First-principles data

When tetragonal HgZn2PAs (space group No. 99) is calculated with LDA (remark: doubtful: it includes the strain energy of another functional's geometry), the E_form is 0.14 eV per atom. When tetragonal barium indium silicide BaIn4Si3 (space group No. 123) (uniaxial strain ∥ [100]: +2.4%) is calculated with PBE, the calculated E_g is 0.00 eV. When BaSrHf2O6 (space group P4/mmm) is calculated with PBE, the average volume per atom is 14.7 Å3/atom. When tetragonal hafnium zirconium titanium oxide Hf2ZrTiO8 (space group No. 111) ((001) in-plane biaxial strain of +0.75%) is calculated with HSE06, the calculated E_g is 5.16 eV. We ran SevenNet-0 (machine-learned potential) on rhombohedral In5Ga2PAs6 (space group No. 160) and found that its single-crystal elastic constant C44 is 18.34 GPa. We ran SevenNet-l3i5 (machine-learned potential) on rhombohedral Ru5GeSi4 (space group No. 166) and found that its average volume per atom is 13.0 Å3/atom. We ran PBE on tetragonal cesium rubidium platinum chloride Cs3RbPt2Cl12 (space group No. 115) (sheared by +2.25% between the [001] and [100] axes) and found that its ε_s is 6.6. When rhombohedral titanium bismuth iron oxide TiBiFe2O6 (space group No. 146) is calculated with LDA (VWN), the average DOS within approximately ±0.2 eV of the Fermi level is 0.821 states/eV per atom, the DOS spin polarization near E_F is 12.06 % and the largest local spin magnetic moment μ_spin is 3.414 μB. When cubic LiPtIn2 intermetallic (space group No. 225) is calculated with PBEsol, the unit-cell parameter a is 6.506 Å, the volumetric mass density is 10.41 g/cm^3 and the mean distance to the closest neighbouring atom is 2.817 Å. We ran rev-vdW-DF2 on tetragonal cadmium lead oxide CdPbO2 (space group No. 99) (external pressure of 1.5 GPa) and found that its (V − V_0)/V_0 is -4.961 %. We ran PET-OMat-S (machine-learned potential) on monoclinic B3AlP2As2 (space group No. 8) and found that its E_form is -0.09 eV per atom. When hexagonal Pb2CGe (space group No. 186) is calculated with PET-OMat-S (machine-learned potential), the wavenumber of the lowest-lying optical phonon at the Brillouin zone centre (negative if imaginary) is 21.62 cm-1.